Simulation summary

Compound  Space group  System  Functional  Remark  Result  experiment
BiSc₂AlO₆  R3, rhombohedral  in the BiFe₂AlO₆ lattice  r2SCAN meta-GGA  -  hole mass (harmonic mean over directions) 3.329 m_e  -
PbSnO₂  P4/nmm, tetragonal  -  DFT-LDA  -  hole mass (harmonic mean over directions) 1.748 m_e  -
Ge4Si3  R3m  -  DFT (PBEsol)  -  hole mass (harmonic mean over directions) 0.121 m_e  -
GeSiO₄  Fmmm, orthorhombic  P = 16 GPa  DFT-LDA  -  hole mass (harmonic mean over directions) 1.786 m_e  -
GdTlSeTe  R3m  -  DFT (PBE)  doubtful: the gap is so narrow that the bands may be inverted  hole mass (harmonic mean over directions) 0.237 m_e  -
LaBiFe₂O₆  R3, rhombohedral  biaxially strained by -3% in the (11-20) plane  DFT (PBE)  doubtful  hole mass (harmonic mean over directions) 1.918 m_e; energy relative to the unstrained cell 13.93 meV/atom  -
Hf₃ZrO₈  P-42m, tetragonal  biaxially strained by -1.5% in the (001) plane  r2SCAN meta-GGA  -  hole mass (harmonic mean over directions) 1.267 m_e; mean in-plane stress, positive in tension -9.418 GPa  -
Zn₃As₂O₈  C2/c, monoclinic  in the Zn₃P₂O₈ lattice  DFT (PBE)  doubtful  hole mass (harmonic mean over directions) 8.989 m_e  -
zinc-blende ZnO  -  +1.8% shear deformation between [001] and [110]  DFT (PBE)  -  hole mass (harmonic mean over directions) 0.390 m_e  unstrained ZnO (P63mc): hole mass = 0.59 m_e (overall value)
In3ScO6  R3  -  DFT (PBEsol)  doubtful  hole mass (harmonic mean over directions) 1.975 m_e  -
HfGeTiO₆  Imm2, orthorhombic  -  r2SCAN meta-GGA  doubtful  hole mass (harmonic mean over directions) 0.790 m_e  -
HfZrO₄  R-3m, rhombohedral  -  rSCAN  -  hole mass (harmonic mean over directions) 0.717 m_e  -